DFT results

r²SCAN+U shifted to the HSE06 gap run on K6Na2MnW6O24·12H2O in R-3m finished: ordinary refractive index at 589 nm = 1.77, n_c(589 nm) = 1.76
r²SCAN+U run on Fr3VOF5 in I4mm finished: mean local plus induced spin moment per V atom = 1 Bohr magnetons
r²SCAN+rVV10 run on Cs2CeI4Cl2 in C2/m finished: magnitude of the Cl quadrupole coupling constant = 5.94 MHz, highest nuclear quadrupole resonance frequency of chlorine = 3.21 MHz
r2SCAN run on Pd4Sr2Ge3P in P-4m2 finished: imaginary part of the interband dielectric function at 0.5 eV = 56, imaginary part of the interband dielectric function at 0.75 eV = 51, imaginary part of the interband dielectric function at 1 eV = 33, imaginary part of the interband dielectric function at 1.25 eV = 30, imaginary part of the interband dielectric function at 1.5 eV = 21, imaginary part of the interband dielectric function at 2 eV = 10